* GaRhO3 in Cmc2_1, No. 36: r2SCAN+rVV10 shifted to the HSE06 gap refractive index at long wavelengths 2.36, electronic permittivity 5.55, refractive index at 589 nm 2.46, birefringence at long wavelengths 0.165, birefringence at 589 nm 0.187, Abbe number 16